First-principles data

Compound  Case  Method  Remark  Mean energy of the minority-spin W d level in the conduction band relative to the VBM [eV]  Minority-spin W d conduction-band level bottom above the VBM [eV]  Minority-spin W d CB-resonance top, E − E_VBM [eV]  Minority-spin W d-level occupancy in the CB [%]  Share on W of the minority-spin W d level in the conduction band [%]
Pmc2₁ MgZnO₂ with an W-for-Mg substitution level of 3.12% (6.6×10²⁰ cm⁻³)  ordered (non-random) alloy, ordered array of neutral dopants, undoped-host r2SCAN cell, site point group Cs, SOC off  LAK on r2SCAN geometries  not checked against measurements; another form is close in energy, and other methods may prefer it  5.16  4.94  5.56  0.0  58